First-principles data

Crystal & Space group & Theory & Calculated E$_{gap}$ [eV] \\
\hline
Sc3GaAl2 & P4/mmm & DFT (r2SCAN) & 0.00 \\